ordered Mg0.2Zn0.8Se (I-4, no. 82) was studied in HSE12s, where its computed smallest direct gap equals 2.825 eV.
AlB2N3 (P3m1, no. 156) was studied in TASK, where its computed smallest direct gap equals 5.493 eV.
Within GW (G₀W₀@PBE), Al3BN2P2 (P-4m2, no. 115) (under biaxial strain of +0.8% in the (001) plane) is found to have a computed smallest direct gap of 1.403 eV.
Within DD-r²SCANH, Rb3ClBr2 (P-3m1, no. 164) is found to have a computed smallest direct gap of 7.527 eV.